First-principles data

When a Ga atom (bonded to 4 O; 3.45 Å from the defect) at two interstitial H from a split H2 (charge 0; as one H on metal and a hydroxyl; the metals nearest to either H are In at 1.8 Å, Ga at 2.3 Å, In at 2.7 Å, In at 2.7 Å and In at 2.8 Å) in amorphous In-Ga oxide (In:Ga = 1:1) is calculated with HSE06 on r2SCAN geometries (remark: such values missed their lab check; a learned potential made the glass), the ⁷¹Ga QCC (C_Q) is 15.4 MHz. We ran PBEsol on rescaled r2SCAN geometries on a freestanding nanowire (growth direction [100], diameter 1.29 nm) of titanium trialuminide (Al₃Ti) (I4/mmm) (D022 structure, 32 atoms per repeat, as Al24Ti8, 300 K, current along the wire) (remark: not checked against measurements) and found that its ballistic conductance at E − E_F = -0.2 eV is 7.05 G₀, its ballistic conductance at E − E_F = -0.1 eV is 6.56 G₀, its ballistic conductance at E − E_F = +0.1 eV is 5.36 G₀ and its ballistic conductance at E − E_F = +0.2 eV is 5.00 G₀.